Calculations on HfTi2PbO6 (Fm-3m) (at p = 8 GPa) with PBEsol yield a mean atomic volume of 11.1 Å³/atom. With MACE-MPA-0 (machine-learned potential), we obtain for NbAlLu2O7 (Cm) an E_form of -3.37 eV/atom. With LDA, we obtain for Ta2MnIn (P4/mmm) a mean density of states in a window of roughly ±0.2 eV centred on EF of 0.705 states/eV per atom. With HSE06+D3(BJ), we obtain for ScOI (Pmmn) a calculated smallest direct gap of 3.420 eV and an orientationally averaged effective hole mass (harmonic average) of 0.848 m0. With PBEsol, we obtain for InCoTiHf (P4mm) (uniaxial [110] strain of +2%, laterally clamped) a mean density of states in a window of roughly ±0.2 eV centred on EF of 1.256 states/eV per atom, a mean magnitude of the group velocity on the Fermi surface of 1.941 10⁵ m/s, a spin polarization near the Fermi level of -9.19 %, a maximum local spin moment of 0.302 μ_B, a strain energy of 3.197 meV atom⁻¹ and a uniaxial stress σ (positive in tension) of 3.367 GPa. Calculations on Nb2Ta2SiC2 (R3m) (R3m ordering, 29% unlike pairs) with PET-MAD-S 1.6 (machine-learned potential) yield a total energy minus that of the R3m configuration in which 43% of pairs are unlike of -1.819 meV atom⁻¹. Calculations on In4La3Ge2 (C2/m) (biaxial ε∥ = +1.5%, (001) plane) with r2SCAN yield a mean density of states in a window of roughly ±0.2 eV centred on EF of 0.369 states/eV per atom, a strain energy of 5.883 meV atom⁻¹ and a direction-averaged in-plane stress σip (positive for tension) of 2.144 GPa. With SevenNet-0 (machine-learned potential), we obtain for Ni2Au3Ba (P6/mmm) a Voigt–Reuss–Hill shear modulus of 32.06 GPa, an E_VRH of 87.93 GPa, an elastic constant C11 of 152.9 GPa, an elastic constant C12 of 87.84 GPa, an elastic constant C13 of 88.09 GPa and an elastic constant C33 of 198.3 GPa. Calculations on Rn (Fm-3m) (initial space group R-3m) with HSE06+D3 yield a theoretical density of 4.801 g/cm^3, a mean nearest-neighbour (NN) spacing of 4.771 Å, a lattice parameter along the a axis of 6.747 Å and a shortest Rn–X distance (X any atom) of 4.771 Å. Calculations on VPd6Au2 (C2/m) with MACE-MPA-0 (machine-learned potential) (remark: without LO-TO splitting) yield a top zone-centre optical mode of 178 cm^-1. Calculations on Bi2NiRuTi2 (I-42d) with MACE-MPA-0 (machine-learned potential) (remark: without LO-TO splitting) yield a top zone-centre optical mode of 230 cm^-1. With SevenNet-0 (machine-learned potential), we obtain for Cu4AgIr2 (R3m) (remark: without LO-TO splitting) a top zone-centre optical mode of 238 cm^-1.